Computed values

GW (G₀W₀@PBEsol) run on GaBP2 in P-4m2, with the lattice vectors of AlBP2 finished: calculated smallest direct gap = 1.452 eV